{"formula": "Fe2Ni5", "sg": "R-3m", "xc": "EAM (force field)", "Voigt–Reuss–Hill shear modulus [GPa]": 65.59, "E_Hill [GPa]": 172.9, "elastic stiffness constant C11 [GPa]": 287.8, "elastic stiffness constant C12 [GPa]": 110.8, "elastic stiffness constant C13 [GPa]": 79.68, "elastic stiffness constant C33 [GPa]": 311.2}
{"formula": "CaPd2Au10", "sg": "P-1", "case": "neutral Au monovacancy (V_Au) (14-fold site), 26-atom cell", "xc": "DFT-r2SCAN", "average outward displacement of the defect's nearest neighbors [Å]": -0.027, "maximum atomic displacement in the host lattice [Å]": 0.114}
{"formula": "Gd2O3 (gadolinium oxide)", "case": "(0001) film, about 12 Å thick, with S for the outermost O", "xc": "DFT-PBEsol", "E_vac − E_VBM [eV]": 7.26}
{"formula": "HfPd6Al", "sg": "P4/mmm", "case": "substitutional Ni on the Pd site (Ni_Pd) (next to 4 Hf and 8 Pd), 1 in 24", "xc": "DFT-HSE06", "ΔE_sub [eV]": 0.87}
{"formula": "V2MoFe", "sg": "Fm-3m", "case": "(1 1 0) slab, 6.2 Å film", "xc": "DFT-HSE06", "remark": "doubtful: it includes the strain energy of another functional's geometry", "surface energy [J/m^2]": 3.37}
{"formula": "Ti3InN", "sg": "C2/m", "case": "(1 0 0) slab, 13.3 Å film", "xc": "WC", "remark": "doubtful: it includes the strain energy of another functional's geometry", "surface energy [J/m^2]": 1.81}
{"formula": "Ba5Mg4Ga", "sg": "P4/mmm", "xc": "DFT-PBEsol", "remark": "without LO-TO splitting", "highest phonon wavenumber at q = 0 (without LO–TO splitting) [1/cm]": 160}
{"formula": "Hf3SnSSe7", "sg": "P3m1", "case": "neutral Se monovacancy (V_Se) (site 3 of 7), 36-atom cell", "xc": "r2SCAN+D3(BJ)", "average outward displacement of the defect's nearest neighbors [Å]": 0.382, "maximum atomic displacement in the host lattice [Å]": 0.400}
{"formula": "Sn2HgS3", "sg": "I4/mmm", "case": "(100) surface, 8.1 Å film", "xc": "DFT-PBEsol", "calculated direct gap E_g,dir [eV]": 1.002}
{"formula": "alpha-zinc orthovanadate", "xc": "PBEsol+DMFT", "largest local d moment surviving at long times in the paramagnet [Bohr magnetons]": 0.000, "maximum instantaneous local moment of a d shell [Bohr magnetons]": 1.475}
{"formula": "Ti4N3", "sg": "R-3m", "case": "(11-20) slab, 5.9 Å film", "xc": "MACE-MPA-0 (machine-learned potential)", "surface energy [J/m^2]": 2.44}
{"formula": "TaSe2 (tantalum diselenide)", "sg": "R-3m", "case": "sheet, 3 layers", "xc": "optB88-vdW", "D(E) averaged from about 0.2 eV below to about 0.2 eV above E_F [states/eV per atom]": 0.621}
{"formula": "TiAl3-type Pd3In", "case": "substitutional Tl on the In site (Tl_In), 1 in 8", "xc": "r2SCAN+SOC", "D(E) averaged from about 0.4 eV below to about 0.4 eV above E_F [states/eV per atom]": 0.482}
{"formula": "Sn4Si4C5Ge3", "sg": "P1", "case": "neutral Si vacancy (site 1 of 4), 32-atom cell", "xc": "v2-sregTM", "D(E) averaged from about 0.4 eV below to about 0.4 eV above E_F [states/eV per atom]": 0.153}
{"formula": "TiGeO4", "sg": "C2/m", "case": "(1 1 0) slab, 10.5 Å film", "xc": "HISS", "E_vac − E_VBM [eV]": 9.44}
{"formula": "Pd (palladium)", "case": "(3 1 1) slab, 3.5 Å film", "xc": "vdW-DF-C09", "work function Φ [eV]": 4.81, "measured": "Pd (fcc (A1), Fm-3m): work function 4.99 eV"}